First-principles data

We ran DFT (PBEsol) on CuSi2Zr (P4/nmm) (remark: doubtful) and found that its density of states within about 0.4 eV of the Fermi level is 0.350 states/eV per atom. When 2H-barium manganite (P63/mmc) is calculated with r2SCAN meta-GGA (remark: not the ground state), the calculated band gap is 1.11 eV. When the (100) surface plane of AgBiCl2S (Cmcm) (6.0 Å thick layer) is calculated with DFT (PBE), the electron affinity is 4.39 eV. When a neutral Ge vacancy (site 1 of 3) in Sn2Ge3Si7 (P3m1) (36-atom cell) is calculated with r2SCAN meta-GGA, the density of states within about 0.4 eV of the Fermi level is 0.148 states/eV per atom.